Simulation summary

According to TM, InB₄N₃P₂ (R3m) has a calculated band-gap energy of 0.00 eV.

As measured, unstrained Cu2HgSnSe4 (stannite, I-42m) has a band gap of 0.17 eV (300 K, direct). At the PBEsol level, stannite Cu₂HgSnSe₄ (I4̄2m) (-2% biaxial strain parallel to (001)) shows a calculated band-gap energy of 0.00 eV.